Calculated properties

PBEsol gives Co (P63/mmc) (in tension along [2-1-13], other stresses relaxed) (remark: past the first instability in PBEsol) a strain energy (at 8.8% tensile strain) of 62.3 meV/atom, a strain energy (at 10% tensile strain) of 77.3 meV/atom, a strain energy (at 10.6% tensile strain) of 85.2 meV/atom, a strain energy (at 11.2% tensile strain) of 92.7 meV/atom, a strain energy (at 11.9% tensile strain) of 100.1 meV/atom and a strain energy (at 12.5% tensile strain) of 107.3 meV/atom.
r2SCAN predicts that GaSb (gallium antimonide) (F-43m) (biaxial tension, ε_xx = ε_yy, σ_zz = 0, z ⊥ (110)) has a strain energy (at 0.8% biaxial strain) of 1.3 meV/atom, a strain energy (at 2% biaxial strain) of 8.2 meV/atom, a strain energy (at 4% biaxial strain) of 31.6 meV/atom, a strain energy (at 6% biaxial strain) of 68.2 meV/atom, a strain energy (at 8% biaxial strain) of 115.8 meV/atom and a strain energy (at 10% biaxial strain) of 172.5 meV/atom.